DFT results

| compound | symmetry | functional | calculated band gap [eV] |
|---|---|---|---|
| Hf3S5Te | P31m | vdW-DF-cx | 0.6 |